| Crystal | Symmetry | Functional | Result |
|---|---|---|---|
| Ru5Al4Ge | #123 | r²SCAN | reflectance trough wavelength 590 nm; reflectivity at the dip wavelength 24 % |
| Sr3PbBr8 | #21 | r2SCAN+rVV10 | E_hull 78 meV/atom; cohesion energy 3.74 eV/atom; mass density 3.89 g/cc; spin-orbit-corrected formation energy per atom -1.977 eV/atom |
| InAlTe3 | #14 | r2SCAN+rVV10 | electron density-of-states effective mass 0.55 mₑ; effective density of states in the conduction band at 300 K 1e+19 cm⁻³; CB1–CB2 separation 0.53 eV; hole effective mass 0.87 mₑ; mh* (DOS) 1.7 mₑ; effective valence band density of states (300 K) 5.6e+19 cm⁻³ |
| RbLiCrO4 | #159 | r²SCAN | ∂Eg/∂p 8.4 meV/GPa; calculated slope of Eg versus the natural logarithm of volume -0.27 eV; calculated V(∂Eg^dir/∂V) -0.19 eV; bulk modulus of elasticity 32.2 GPa |
| BaSrPt8B2 | P6/mmm | r²SCAN | ρλ figure of merit along the worst transport axis 27.4 ×10⁻¹⁶ Ω m² |
| C19H11Cl2CuN3OS2 | #2 | r2SCAN+rVV10 | NN Cu–Cl separation 2.23 Å |
| AgIn(SeO4)2 | #12 | HSE | calculated energy band gap 2.81 eV |
| KTl3Cr2O8 | #164 | r²SCAN | average partial charge on potassium by Bader partitioning 0.87 e; average partial charge on thallium by Bader partitioning 0.85 e; average partial charge on chromium by Bader partitioning 2.17 e; average partial charge on oxygen by Bader partitioning -0.97 e |